DFT results

Task: estimate the r²SCAN result for Sc8ZrN6 in R-3 (face: (2 -1 6), rich: N).
Answer: γ_(2−16) (most stable termination, N-rich limit) 1.39 J m-2 and work function of the energetically preferred (2−16) termination in the nitrogen-rich limit 2.52 eV